{"formula": "RbCu2(CN)3·H2O", "sg": "P21/c", "xc": "r2SCAN + SOC", "band gap Eg including spin-orbit coupling (r2SCAN) [eV]": 2.42}
{"formula": "rhombohedral BiFeNi2O6", "sg": "R3, no. 146", "xc": "DFT-HSE06", "max. abs. magnetic moment per Fe atom (within atomic spheres) [μ_B]": 4.01, "max. abs. magnetic moment per Ni atom (within atomic spheres) [μ_B]": 1.70, "max. abs. magnetic moment per O atom (within atomic spheres) [μ_B]": 0.13}
{"formula": "tetragonal Ga3LaPt4Sr2", "sg": "P-4m2, no. 115", "xc": "DFT-r2SCAN", "orbital-resolved DOS at EF for Sr 4d (eV⁻¹ per Sr atom)": 0.52, "orbital-resolved DOS at EF for La 5d (eV⁻¹ per La atom)": 1.05, "orbital-resolved DOS at EF for La 4f (eV⁻¹ per La atom)": 0.082, "orbital-resolved DOS at EF for Pt 5d (eV⁻¹ per Pt atom)": 0.32, "orbital-resolved DOS at EF for Ga 4s (eV⁻¹ per Ga atom)": 0.042, "orbital-resolved DOS at EF for Ga 4p (eV⁻¹ per Ga atom)": 0.65}
{"formula": "YV2Fe5Co5", "sg": "Imm2", "xc": "DFT-r2SCAN", "mean atoms-in-molecules (AIM) charge on Y [e]": 1.67, "mean atoms-in-molecules (AIM) charge on V [e]": 0.77, "mean atoms-in-molecules (AIM) charge on Fe [e]": -0.23, "mean atoms-in-molecules (AIM) charge on Co [e]": -0.41}
{"formula": "Rb2Al2O(AsO4)2", "sg": "P-1", "xc": "DFT-r2SCAN", "EFG Vzz (Rb) [×10²¹ V/m²]": 4.34, "asymmetry parameter of the electric field gradient at Rb": 0.60, "modulus of the rubidium nuclear quadrupole coupling e²Qq/h [MHz]": 14.0, "position of the highest-frequency peak in the rubidium NQR spectrum [MHz]": 7.42, "EFG Vzz (Al) [×10²¹ V/m²]": -2.44, "asymmetry parameter of the electric field gradient at Al": 0.08}
{"formula": "orthorhombic CaO6Sn2Sr", "sg": "Pmc21, no. 26", "xc": "DFT-r2SCAN", "EFG Vzz (Sr) [×10²¹ V/m²]": -5.31, "asymmetry parameter of the electric field gradient at Sr": 0.63, "modulus of the strontium nuclear quadrupole coupling e²Qq/h [MHz]": 39.2, "position of the highest-frequency peak in the strontium NQR spectrum [MHz]": 6.31, "EFG Vzz (Ca) [×10²¹ V/m²]": -2.39, "asymmetry parameter of the electric field gradient at Ca": 0.01}
{"formula": "NH4(HF)3F", "sg": "R3c", "xc": "r2SCAN+rVV10", "electron density-of-states effective mass [m₀]": 0.58, "effective density of states in the conduction band at 300 K [per cm³]": 1.1e+19, "energy offset of the second conduction band from the first [eV]": 3.78, "effective mass of holes [m₀]": 13, "mh* (DOS) [m₀]": 27, "300 K effective density of valence-band states NV [per cm³]": 3.4e+21}
{"formula": "Ag2Zn", "sg": "C2/m", "xc": "DFT-r2SCAN", "remark": "metallic, and in good metals electrons carry most of the heat", "B/G ratio": 4.34, "longitudinal speed of sound [km/s]": 3.75, "transverse elastic wave velocity vt [km/s]": 1.57, "average speed of sound [km/s]": 1.78, "TD [K]": 210, "minimum lattice thermal conductivity [W/(m K)]": 0.60}